DFT results

TiAl3 (I4/mmm), D022 structure, in shear on (010) along [100], other stresses relaxed / DFT-r2SCAN / d(Al–Al) (most elongated Al–Al bond, shear strain γ = 17.5%): 3.007 Å / d(Al–Al) (most elongated Al–Al bond, shear strain γ = 21%): 3.079 Å / d(Al–Al) (most elongated Al–Al bond, shear strain γ = 24.5%): 3.156 Å / d(Al–Al) (most elongated Al–Al bond, shear strain γ = 28%): 3.237 Å
CuAl2 (I4/mcm), C16 structure, in shear on (110) along [001], other stresses relaxed / DFT-r2SCAN (remark: the structure may change to another form before the highest stress; past the first instability in r2SCAN) / d(Al–Al) (most elongated Al–Al bond, shear strain γ = 38.5%): 3.688 Å